First-principles data

1. clean a-Al2O3, reaction Al(hfac)3* + 3 H* (on O) → Al vacancy holding 3 H + Al(hfac)3(g) at a top Al atom (originally bonded to 3 O), 1.11 nm² supercell: ωB97M-V//r2SCAN+rVV10 (remark: not checked against measurements; a state may be metastable; crowded by its periodic images; one patch of a glass that a learned potential made) desorption energy of the etch product 2.35 eV
2. pristine MgO (100) facet, surface O atom (bonded to 4 Mg, and to Zr of the adsorbate; 0.4 Å above the adsorbate-free surface's top heavy atom) beside intact adsorbed Zr(NEtMe)4, areal coverage of 0.71 per square nanometer: HSE06 ΔSCF on r2SCAN+rVV10 geometries (remark: its lab check passed, but had no case like this) core-level O 1s binding energy (from the vacuum level of the adsorbate-free surface, calibrated to one measured line) 533.88 eV, core-level O 1s binding-energy shift (relative to the substrate's own line) 0.19 eV
3. monoclinic HfO2 [P21/c], vacancy of Hf, charge -3, spin 1/2, about C1 symmetry, nucleus: Hf with 7 O at 2.03 to 2.28 Å, 2.05 Å from the atom with the most spin: DD-PBE0 on HSE06 geometries (remark: this charge is never the stable one) net spin on the atom (in its Voronoi cell) -0.013 electrons
4. gas-phase reaction Ru(C2H5)Cp(CO)2 → RuHCp(CO)2 + C2H4: r2SCAN-D4//PBE0-D3(BJ) (remark: the same calculation in ωB97M-V missed its lab check on main-group barriers; a bond opens before this saddle, over an unknown barrier) activation enthalpy at 298 K (one step) 194.1 kJ/mol
5. the gas-phase reaction W(CO)5(PH3) → W(CO)5 + PH3: a collision-limit estimate on ωB97M(2)//PBE0-D3(BJ) (remark: not checked against measurements) log10 of an upper bound on the high-pressure rate constant in s⁻¹ (200 °C) -1.0, log10 of an upper bound on the high-pressure rate constant in s⁻¹ (300 °C) 2.4, log10 of an upper bound on the high-pressure rate constant in s⁻¹ (400 °C) 4.7
6. single Ag adatom on the Pt(111) surface: RPBE (remark: the same calculation in r2SCAN+rVV10 missed its lab check on metal adatoms) adsorption energy from the free atom (negative if bound) -2.111 eV
7. p(2×2)-reconstructed Si(100) slab (initially adsorbate-free, tilted dimers) with F added at a surface density of 3.4 nm⁻², recoil ejection of SiF from the surface, SiF group with 3 Si–Si bonds to the solid and its Si at 1.52 Å below the outermost atom, launched as a whole along the outward normal, 1.18 nm² surface cell, T = 0 K: r2SCAN (remark: this method missed its lab check on differences between elements' cohesive energies) frozen-atom removal energy (to take neutral SiF far away with every atom frozen) 6.23 eV
8. homogeneous gas-phase silylation step MoCl5 + SiH4 → Mo(SiH3)Cl4 + HCl: r2SCAN-D4//ωB97X-D3(BJ) (ωB97X-V for some structures) (remark: not checked against measurements) activation enthalpy at 298 K (from separated reactants, doublet path) 74.5 kJ/mol
9. amorphous In-Ga-Zn oxide (In:Ga:Zn = 2:2:1), Zn atom (bonded to 4 O at 1.95 to 2.04 Å), defect-free, quenched sample 4: LAK on r2SCAN geometries (remark: such values missed their lab check; a learned potential made the glass) quadrupole coupling C_Q of ⁶⁷Zn -4.4 MHz
10. gaseous FeO(OH)⁻, quintet, anion of: hydroxooxoiron: ωB97X-D3(BJ) shortest Fe-O distance (center to ligand) 1.677 Å, longest Fe-O distance (center to ligand) 1.908 Å, O-Fe-O angle 179 degrees
11. clean, atomically flat MnP-type PtSi(010) surface, 1×1 surface unit cell: r2SCAN + Boltzmann transport (remark: this method missed its lab check on pure metals) diffuseness 1 - p of electron scattering (share of drift momentum lost, 0 if specular) 0.295, added resistivity times thickness per surface of a thick film (averaged over current directions) 8.60 μΩ cm nm, added resistivity times thickness per surface of a thick film (current along [100]) 10.94 μΩ cm nm, added resistivity times thickness per surface of a thick film (current along [001]) 6.32 μΩ cm nm, diffuseness 1 - p of electron scattering (share of drift momentum lost, 0 if specular) (before relaxation) 0.290, added resistivity times thickness per surface of a thick film (if it were fully diffuse) 29.11 μΩ cm nm
12. Ru(C6H6)(chd) adsorbed on Ru(0001) precovered with 3.8 CO per nm², 1.59 nm² cell, chd: 1,3-cyclohexadiene: RPBE//rev-vdW-DF2 (remark: the same calculation in rev-vdW-DF2 missed its lab check on clean surfaces) adsorption energy (negative if bound) 0.19 eV, change in adsorption energy from the clean surface (positive if weaker) -0.01 eV
13. InGaZnO4 (amorphous), O atom (bonded to 1 In and 2 Ga; 3.22 Å from the defect) at an O vacancy (charge 0; the missing O was bonded to 2 In and 1 Ga; nearest metals In at 1.9 Å, In at 1.9 Å, Ga at 3.0 Å, In at 3.1 Å and Ga at 3.5 Å): LAK on r2SCAN geometries (remark: such values missed their lab check; a learned potential made the glass) quadrupole coupling C_Q of ¹⁷O 5.26 MHz
14. gaseous ScCl(OiPr), name: chloro(isopropoxo)scandium: ωB97M-V//ωB97X-D3(BJ) (remark: not checked against measurements) adiabatic electron affinity 1.02 eV
15. dissociative ionization of gaseous CuO by electron impact to give Cu + O⁺ + 2 e⁻: r2SCAN-D4//ωB97X-D3(BJ) (remark: not checked against measurements) thermochemical threshold energy at 0 K 16.85 eV
16. S⁻ formation from gas-phase GeS by electron attachment with loss of atomic Ge: ωB97M-V//ωB97X-D3(BJ) (remark: not checked against measurements; an atom's spin-orbit lowering may be too small) thermochemical threshold energy at 0 K 3.44 eV
17. surface of dried amorphous SiO2, with exposed Si atoms under strain and 1.4 free OH per square nanometre, C atom (bonded to H, O and C) of intact adsorbed butanal, areal coverage of 0.69 per square nanometer: r2SCAN on r2SCAN+rVV10 geometries (remark: one small patch, and a learned potential made the glass; the surface is metastable, as it has a lower form; at best metastable, as a reacted form is lower; less sure, as electrons probably drifted into a level that the hole pulls down) Bader charge of C (with the core hole, counting its charge) -0.14 e, adsorbate's gain of Bader electrons with the core hole (which overstates the charge transfer) 0.58
18. amorphous GaZnO_x (Ga/Zn = 1/5), Ga atom (neighbours O at 1.83, 1.84, 1.87 and 1.93 Å; nearest metal Zn at 2.87 Å), quenched, defect-free, sample ID 1: r2SCAN ΔSCF (remark: not checked against measurements; a learned potential made the glass) core-level Ga 2p binding-energy shift (relative to its element's mean in the defect-free film) 0.09 eV
19. gas-phase reaction [TaF5]2 → 2 TaF5: a collision-limit estimate on CCSD(T)//PBE0-D3(BJ) (remark: not checked against measurements) log10 of an upper bound on the high-pressure rate constant in s⁻¹ (200 °C) 5.7, log10 of an upper bound on the high-pressure rate constant in s⁻¹ (300 °C) 7.9, log10 of an upper bound on the high-pressure rate constant in s⁻¹ (400 °C) 9.5
20. GaN, B_{Ga}-N_{i}, charge 0, spin 1/2, about Cs symmetry, nucleus: Ga with 4 N at 1.91 to 1.95 Å, 3.64 Å from the atom with the most spin, mean of 2 alike: HSE06 quadrupole coupling eQVzz/h of ⁶⁹Ga -10.6 MHz, field-gradient asymmetry η 0.63, net spin on the atom (in its Voronoi cell) 0.001 electrons, net s spin on the atom (in its PAW sphere) 0.001 electrons, net p spin on the atom (in its PAW sphere) 0.001 electrons
21. amorphous multicomponent oxide with In, Ga and Zn cations in a mole ratio of 1:3:2, Zn atom (bonded to 3 O and 1 H; to 4 O without the defect; 1.67 Å from the defect) at interstitial H (charge -1; as H on metal; nearest metals Zn at 1.7 Å, Zn at 1.7 Å, Ga at 2.8 Å, Ga at 3.0 Å and Ga at 3.4 Å): r2SCAN (remark: not checked against measurements; a learned potential made the glass; usually not the lowest form at this charge; without the cell's charged background, about 0.2 eV higher per unit of positive charge; with the core hole its sign may differ) initial-state Zn 1s binding-energy shift (relative to its element's mean in the defect-free film) 0.36 eV, initial-state Zn 1s binding-energy shift (relative to the same atom without the defect) -0.13 eV
22. Hf0.5Zr0.5O2 with the monoclinic P21/c structure, Dy acceptors on 12.5% of the cation sublattice, O-site vacancies (3.12%) providing charge compensation, fully relaxed Hf14Zr14Dy4O62 supercell, one special quasi-random structure: PBEsol (remark: not checked against measurements; 4f levels left out) computed band gap (counting any defect levels) 3.6 eV
23. gas-phase dissociative electron attachment e⁻ + SnCl3(OPh) → SnCl2(OPh)⁻ + Cl: B2GP-PLYP-D3(BJ)//ωB97X-D3(BJ) (remark: not checked against measurements) thermochemical threshold energy at 0 K -0.64 eV
24. otherwise Cl-terminated Si(001)-(2×1) with rebonded SB steps, reaction H* + H* → H2(g) (recombinative desorption) at two neighbouring rebonded atoms at a step's foot (Ge-H and Ge-H), 4.73 nm² supercell: r2SCAN+rVV10 (remark: not checked against measurements; a state with two lone dangling bonds may have a lower, spin-polarized form) reaction energy (to the separated products) 1.70 eV, reaction energy (to the adsorbed products, before desorption) 1.65 eV, desorption energy of the gaseous product 0.06 eV
25. zinc-blende GaP [F-43m], Al migration by the interstitial mechanism, path: the lowest for long-range travel, charge +3: r2SCAN (remark: not checked against measurements) lowest principal value of the saddle's elastic dipole less the ground state's orientation average (positive if it expands the crystal) -1.1 eV, middle principal value of the saddle's elastic dipole less the ground state's orientation average (positive if it expands the crystal) 1.0 eV, highest principal value of the saddle's elastic dipole less the ground state's orientation average (positive if it expands the crystal) 1.0 eV
26. amorphous In-Ga-Zn oxide (In:Ga:Zn = 5:1:3), In atom (bonded to 6 O; 3.99 Å from the defect) at an O vacancy (charge +2; the missing O was bonded to 2 In, 1 Ga and 1 Zn; nearest metals In at 2.3 Å, In at 2.3 Å, Zn at 2.5 Å, Ga at 2.9 Å and In at 3.3 Å): r2SCAN (remark: not checked against measurements; a learned potential made the glass; the structure isn't a minimum in HSE06; includes a lasting rearrangement of the glass; without the cell's charged background, about 0.2 eV higher per unit of positive charge; with the core hole its sign may differ) initial-state In 1s binding-energy shift (relative to its element's mean in the defect-free film) 0.05 eV, initial-state In 1s binding-energy shift (relative to the same atom without the defect) 0.17 eV
27. atomic H adsorbed on Ir(111) precovered with 1.9 (MeCp) per nm², 1.61 nm² cell: RPBE//rev-vdW-DF2 (remark: the same calculation in rev-vdW-DF2 missed its lab check on clean surfaces; the clean surface's cell may differ in width) change in adsorption energy from the clean surface (positive if weaker) 0.08 eV
28. gaseous InMe2(NSi2H6), name: (disilylamido)dimethylindium: CCSD(T)//ωB97X-D3(BJ) (remark: not checked against measurements) vertical ionization energy 9.11 eV, adiabatic ionization energy 8.33 eV, adiabatic electron affinity 0.87 eV, anion vertical detachment energy 1.81 eV
29. N_O in amorphous In-Ga-Zn-O (In:Ga:Zn = 3:2:1), site: O, original coordination: 2 Ga (1.85, 1.97 Å) + 2 In (2.25, 2.63 Å), Fermi level: CBM, reference states: ½N2 and ½O2: HSE06 (relaxed in HSE06) (remark: a learned potential made the glass; not checked against measurements, and a related check on crystals missed; one site in one model; includes a lasting rearrangement of the glass) formation energy (charge -1) 3.24 eV
30. reaction Mo((CH3)3CN)* + O* → Mo(CH3C(CH2)(CH3)N)* + OH* on Mo(321): harmonic transition-state theory on optB88-vdW//rev-vdW-DF2 (remark: the same calculation in rev-vdW-DF2 missed its lab check on barriers) log10 of the forward rate constant in s⁻¹ (200 °C, per site at unit coverages) -5.3, log10 of the forward rate constant in s⁻¹ (300 °C, per site at unit coverages) -2.3, log10 of the forward rate constant in s⁻¹ (400 °C, per site at unit coverages) -0.1, log10 of the backward rate constant in s⁻¹ (300 °C, per site at unit coverages) 1.5
31. amorphous multicomponent oxide with In, Ga and Zn cations in a mole ratio of 1:2:1, Ga atom (with a share of the trapped electrons; neighbours O at 1.84, 1.84 and 1.89 Å; nearest metal In at 2.59 Å; 1.61 Å from the defect) at an O vacancy (charge 0; the missing O was bonded to 1 In, 1 Ga and 1 Zn; nearest metals Ga at 1.6 Å, Zn at 1.8 Å, In at 2.0 Å, Zn at 3.4 Å and Ga at 3.5 Å): r2SCAN ΔSCF (remark: not checked against measurements; a learned potential made the glass) core-level Ga 2p binding-energy shift (relative to its element's mean in the defect-free film) -0.60 eV
32. RhSi(010) surface (MnP prototype) with one nitrogen adatom per simulation cell, surface cell area 142 Å²: LAK + Boltzmann transport (remark: the same calculation in r2SCAN missed its lab check on pure metals) diffuseness 1 - p of electron scattering (share of drift momentum lost, 0 if specular) 0.840, added resistivity times thickness per surface of a thick film (averaged over current directions) 170.22 μΩ cm nm, added resistivity times thickness per surface of a thick film (current along [100]) 290.44 μΩ cm nm, added resistivity times thickness per surface of a thick film (current along [001]) 50.25 μΩ cm nm, diffuse-scattering cross-section per defect 20.0 Å², rise in resistivity times thickness over the clean surface's, scaled to one defect per nm² 40.56 μΩ cm nm